Formula  Symmetry  Theory  Result
monoclinic Zn2NiY2  C2/m, #12  DFT (r2SCAN)  Fermi-level DOS projected onto Y 4d orbitals (per eV per Y atom) 1.01; Fermi-level DOS projected onto Ni 3d orbitals (per eV per Ni atom) 0.32; Fermi-level DOS projected onto Zn 3d orbitals (per eV per Zn atom) 0.011
tetragonal Sn3Zn4AgSr2  P-4m2, #115  DFT (r2SCAN)  Fermi-level DOS projected onto Sr 4d orbitals (per eV per Sr atom) 0.38; Fermi-level DOS projected onto Ag 4d orbitals (per eV per Ag atom) 0.042; Fermi-level DOS projected onto Zn 3d orbitals (per eV per Zn atom) 0.009; Fermi-level DOS projected onto Sn 5s orbitals (per eV per Sn atom) 0.022; Fermi-level DOS projected onto Sn 5p orbitals (per eV per Sn atom) 0.38
orthorhombic IrRuFeV  Pmmm, #47  DFT (r2SCAN)  Fermi-level DOS projected onto V 3d orbitals (per eV per V atom) 0.80; Fermi-level DOS projected onto Fe 3d orbitals (per eV per Fe atom) 0.64; Fermi-level DOS projected onto Ru 4d orbitals (per eV per Ru atom) 0.58; Fermi-level DOS projected onto Ir 5d orbitals (per eV per Ir atom) 0.36
tetragonal AlGa4Sc5  P4/mmm, #123  DFT (r2SCAN)  Fermi-level DOS projected onto Sc 3d orbitals (per eV per Sc atom) 0.56; Fermi-level DOS projected onto Ga 4s orbitals (per eV per Ga atom) 0.043; Fermi-level DOS projected onto Ga 4p orbitals (per eV per Ga atom) 0.13; Fermi-level DOS projected onto Al 3p orbitals (per eV per Al atom) 0.11